First-principles data

When SrSn3 (space group R-3m) (r2SCAN structure) is calculated with r2SCAN, the (ρ₀λ)_a, constant mean free path is 28.6 ×10⁻¹⁶ Ω m², the c-axis ρ₀λ figure of merit in the constant-mean-free-path approximation is 25.7 ×10⁻¹⁶ Ω m² and the ρ×λ figure of merit (constant mean free path, from the isotropic average of the conductivity tensor) is 27.5 ×10⁻¹⁶ Ω m².
We ran PBEsol on cubic Li₂AuGa (space group F4̄3m) (r2SCAN-relaxed structure) and found that its ρλ at constant λ is 8.98 ×10⁻¹⁶ Ω m².
When hexagonal YCuAl (space group P6̄2m) (r2SCAN-relaxed structure) is calculated with HSE06, the (ρ₀λ)_a, constant mean free path is 17.2 ×10⁻¹⁶ Ω m², the c-axis ρ₀λ figure of merit in the constant-mean-free-path approximation is 11.5 ×10⁻¹⁶ Ω m² and the ρ×λ figure of merit (constant mean free path, from the isotropic average of the conductivity tensor) is 14.8 ×10⁻¹⁶ Ω m².
We ran r2SCAN on hexagonal ZrCuGa (space group P6₃/mmc) (remark: not checked against measurements; the lattice has imaginary phonons at 295 K in one or more functionals) and found that its (ρ₀λ)_a, constant mean free path is 12.0 ×10⁻¹⁶ Ω m², its c-axis ρ₀λ figure of merit in the constant-mean-free-path approximation is 8.88 ×10⁻¹⁶ Ω m² and its direction-averaged ρ₀λ product (constant mean free path approximation) is 10.7 ×10⁻¹⁶ Ω m².